Calculated properties

Pd5Si3 (space group Amm2), (111) surface
functional: r2SCAN meta-GGA
surface energy: 1.31 J m⁻²

B2 LaMg (space group Pm-3m), (100) surface
functional: r2SCAN meta-GGA
surface energy: 0.89 J m⁻²

ThSeS(211) surface (space group F-43m)
functional: r2SCAN+rVV10
surface energy: 0.84 J m⁻²

rock-salt tin monophosphide(111) surface
functional: r2SCAN meta-GGA
surface energy: 0.29 J m⁻²